DFT results

According to PBE, the (010) facet of Nb1 Sc1 Si4 (space group Amm2) (5.5 Å thick film) has an average nearest-neighbor distance ⟨d<sub>NN</sub>⟩ of 2.538 angstrom, a film thickness measured between the outermost atomic centers of 4.000 angstrom and a min. internuclear distance of 2.401 angstrom.

According to PBEsol, the (10-10) surface of Hf2TiN3 (space group P-3m1) (10.8 Å film) has an average nearest-neighbor distance ⟨d<sub>NN</sub>⟩ of 2.100 angstrom, a film thickness measured between the outermost atomic centers of 9.696 angstrom and a min. internuclear distance of 1.913 angstrom.

At the PBE level, the (010) facet of Ta1 W1 (space group Cmmm) (18.5 Å thick film) shows an average nearest-neighbor distance ⟨d<sub>NN</sub>⟩ of 2.769 angstrom, a film thickness measured between the outermost atomic centers of 16.18 angstrom and a min. internuclear distance of 2.704 angstrom.

According to PBEsol, the (10-10) facet of cinnabar CdTe (space group P3<sub>1</sub>21) (17.0 Å thick film) has an average nearest-neighbor distance ⟨d<sub>NN</sub>⟩ of 2.766 angstrom, a film thickness measured between the outermost atomic centers of 16.36 angstrom and a min. internuclear distance of 2.701 angstrom.

At the PBE level, the (111) surface of Cs2SnI6 (space group Fm-3m) (20.9 Å film) shows an average nearest-neighbor distance ⟨d<sub>NN</sub>⟩ of 3.189 angstrom, a film thickness measured between the outermost atomic centers of 17.28 angstrom and a min. internuclear distance of 2.899 angstrom.

At the PBEsol level, the (11-20) facet of In2 N1 P1 (space group R3m) (3.8 Å thick film) shows an average nearest-neighbor distance ⟨d<sub>NN</sub>⟩ of 2.176 angstrom, a film thickness measured between the outermost atomic centers of 2.914 angstrom and a min. internuclear distance of 2.066 angstrom.

At the PBEsol level, the (001) surface of MnP-type IrSi (space group Pnma) (6.3 Å film) shows an average nearest-neighbor distance ⟨d<sub>NN</sub>⟩ of 2.373 angstrom, a film thickness measured between the outermost atomic centers of 5.212 angstrom and a min. internuclear distance of 2.364 angstrom.

At the PBE level, the (001) facet of pyrite-type CuS<sub>2</sub> (5.8 Å thick film) shows an average nearest-neighbor distance ⟨d<sub>NN</sub>⟩ of 2.167 angstrom, a film thickness measured between the outermost atomic centers of 4.146 angstrom and a min. internuclear distance of 2.057 angstrom.